Simulation summary

Compound & System & Method & Remark & Result \\
\hline
Si(100)(2×1) with two H atoms per dimer (one on each Si) & etch step Br2(g) → Br (on a further Si and a further Si) + Br (on a further Si), with the surface's Si-Si parted (the first reaction of Br2 near the Si-Si back bond of (*Si)2SiBr2; once the site has reacted with 1 HBr), simulation box with 1.18 nm² in-plane area & r2SCAN+rVV10 & - & zero-point vibrational energy (ZPVE) correction to the barrier height from the adsorbed state 0.00 eV; ΔZPE (separated reactants → TS) 0.01 eV; ΔE_ZPE of adsorption into the pre-reaction state 0.01 eV; ΔZPE_rxn (separated reactants → product) 0.03 eV \\
OH-terminated anatase TiO2(001) with 4.7 terminal OH groups per nm² & reaction O-Ti(NMe2)3* → O-Ti(NMe2)(NMeCH2)* + HNMe2 (hydrogen transfer between ligands; following O-H* + Ti(NMe2)4 → O-Ti(NMe2)3* + HNMe2; the grafted Ti is bonded to one O of the surface), slab model with a 1.28 nm² lateral cell & r2SCAN+rVV10 & the starting surface has a lower form & ΔZPE‡ -0.11 eV; zero-point correction to ΔE_rxn, to the separated products -0.06 eV \\
hydroxylated β-Ga2O3(010) with 5.8 terminal and 5.8 bridging OH/nm² & reaction O-GaEt2* + N2O → O-GaEt(OEt)* + N2 (oxidant's insertion; following O-H* + GaEt3 → O-GaEt2* + C2H6; the grafted Ga is bonded to one O and one OH of the surface), slab model with a 1.37 nm² lateral cell & r2SCAN+rVV10 & - & ZPE(TS) − ZPE(adsorbed state) -0.11 eV; ZPE(TS) − ZPE(separated reactants) -0.08 eV; ZPE(adsorbed state before reaction) − ZPE(separated reactants) 0.03 eV; ZPE contribution to the overall reaction energy, with reactants and products both at infinite separation -0.01 eV \\
GaN(000-1) with H background coverage around the reaction site & reaction C2H5* + H* → C2H6(g) (recombinative desorption) at two neighbouring top atoms (N-C2H5 and N-H), H coverage of 3/4 monolayer, surface supercell of 1.05 nm² & r2SCAN+rVV10 & its electronic state is in doubt & ΔZPE‡ -0.29 eV \\
hydroxylated α-cristobalite SiO2(101) (4.9 OH/nm², single silanols) & etch step (*NH)SiF2(CH3) + HF(g) + NH3(g) → *NH2 + NH3(g) + SiF3(CH3)(g) (HF breaking the last Si-N back bond, with NH3 as the proton's relay), simulation box with 1.63 nm² in-plane area & r2SCAN+rVV10 & a proton is already shared or passed in the adsorbed state & zero-point vibrational energy (ZPVE) correction to the barrier height from the adsorbed state -0.08 eV; ΔE_ZPE (coadsorption of both molecules, before reaction) 0.23 eV \\
fluorinated bixbyite In2O3(111), with 3.4 F per nm² & ligand transfer F* + Al(CH3)3 → CH3* + AlF(CH3)2, which hands CH3 to a top In atom (originally bonded to 3 O and 3 F), 1.78 nm² cell & r2SCAN+rVV10 & the reagent may bind far more strongly at the surface's O & ΔE_ZPE for the barrier measured from the adsorbed state 0.03 eV; ZPE correction to E_ads before reaction 0.03 eV \\
LaF3(0001) & ligand transfer F* + SiBr(CH3)3 → Br* + SiF(CH3)3, which hands Br to a top La atom (originally bonded to 9 F), 1.33 nm² cell & r2SCAN+rVV10 & - & ΔE_ZPE for the barrier measured from the adsorbed state 0.02 eV; ΔZPE of the transition state relative to the separated reactants 0.05 eV; ZPE correction to E_ads before reaction 0.03 eV; ZPE(separated products) − ZPE(separated reactants) 0.01 eV \\
glassy AlOF & ligand transfer F* + NbCl5 → Cl* + NbFCl4, which hands Cl to a top Al atom (originally bonded to 4 F and 2 O), periodic surface cell, 1.39 nm² in area & r2SCAN+rVV10 & one site of one small amorphous model; the starting site has a lower form & ΔE_ZPE for the barrier measured from the adsorbed state -0.02 eV; ΔZPE of the transition state relative to the separated reactants 0.02 eV; ZPE correction to E_ads before reaction 0.03 eV; ZPE(separated products) − ZPE(separated reactants) -0.01 eV \\
uncovered W(110) surface & reaction SiH2* → SiH* + H* (further dissociation; following SiH4 → SiH3* + H* and then SiH3* → SiH2* + H*; the grafted Si is bonded to four W of the surface), slab model with a 1.13 nm² lateral cell & r2SCAN+rVV10 & - & ΔZPE‡ -0.05 eV; difference in zero-point energy between products and reactants (products minus reactants) 0.00 eV \\
hydroxylated m-ZrO2(-111) surface with 2.3 nm⁻² terminal OH, 2.3 nm⁻² bridging OH and 2.3 nm⁻² H2O & reaction O-H* + AlCl3 → O-AlCl2* + HCl (first ligand exchange), simulation box cross-sectional area: 1.33 nm2 & r2SCAN+rVV10 & other bonds change too & ZPE contribution to Ea (from the adsorbed state) -0.10 eV; ΔZPE (separated reactants → transition state) -0.09 eV; ΔE_ZPE of reaction, separated products minus separated reactants -0.10 eV \\
bare bixbyite Y2O3(111) & etch step *Y + *OH + HBr(g) → *Y-Br + H2O(g) (HBr turning OH into H2O; once the site has reacted with 1 HBr), 1.94 nm² cell & r2SCAN+rVV10 & - & zero-point vibrational energy (ZPVE) correction to the barrier height from the adsorbed state -0.02 eV; ΔZPE (separated reactants → TS) 0.02 eV; ΔE_ZPE of adsorption into the pre-reaction state 0.03 eV; zero-point vibrational energy (ZPVE) correction to the reaction energy, with reactants and products at infinite separation 0.07 eV \\
uncovered Ta(110) surface & reaction SiH3(NiPr2) → SiH3* + NiPr2* (dissociative adsorption), slab model with a 1.23 nm² lateral cell & r2SCAN+rVV10 & - & ZPE(TS) − ZPE(adsorbed state) -0.05 eV; ZPE(TS) − ZPE(separated reactants) -0.11 eV; ZPE(adsorbed state before reaction) − ZPE(separated reactants) -0.06 eV \\
hydroxylated monoclinic HfO2(-111), with 2.3 terminal OH and 2.3 bridging OH per nm² & reaction O-Ta(NMe2)4* + H2O → O-Ta(NMe2)3(OH)* + HNMe2 (co-reactant's ligand exchange; following O-H* + Ta(NMe2)5 → O-Ta(NMe2)4* + HNMe2; the grafted Ta is bonded to one O and one OH of the surface), 1.31 nm² cell & r2SCAN+rVV10 & - & ZPE(TS) − ZPE(adsorbed state) -0.05 eV; ZPE(TS) − ZPE(separated reactants) 0.07 eV; ZPE(adsorbed state before reaction) − ZPE(separated reactants) 0.11 eV; ZPE contribution to the overall reaction energy, with reactants and products both at infinite separation 0.07 eV \\
slab of Ge(110) whose top-layer atoms are each capped with one H & etch step (*Ge)(*GeH)2GeF + HF(g) + NH3(g) → (*GeH)2GeF2 + *GeH + NH3(g) (HF breaking the Ge-Ge back bond, with NH3 as the proton's relay), simulation box with 1.36 nm² in-plane area & r2SCAN+rVV10 & the saddle covers only a later part of the step & zero-point vibrational energy (ZPVE) correction to the barrier height from the adsorbed state -0.12 eV; ΔZPE (separated reactants → TS) 0.04 eV \\
bare amorphous Al2O3 & etch step (*Cl)(*O)(*OH)2AlCl2 → the surface without it + AlCl3(g) (AlCl3 leaving; once the site has reacted with 3 HCl), at the Al that starts bonded to O at 1.87, O at 1.94, O at 1.99, Cl at 2.25, Cl at 2.35 and Cl at 2.43 Å, whose 1.94 Å bond breaks, whose 1.87 Å bond breaks, whose 1.99 Å bond breaks, 1.11 nm² cell & r2SCAN+rVV10 & it's only for a move to another site; one patch of a glass that a learned potential made; the saddle covers only part of the step; the saddle may be that of another motion & zero-point correction to the activation barrier (from an intermediate) -0.03 eV \\
clean Si(001)-2×1 whose outermost atomic layer is Ge & reaction Al (second layer) + Ge (top layer) → Al (top layer) + Ge (second layer) (direct exchange between the top two layers; the two bonded atoms swap places directly, with no adatom or vacancy to help), slab model with a 2.36 nm² lateral cell & r2SCAN+rVV10 & the reference surface relaxed to a lower form & ΔZPE‡ -0.04 eV \\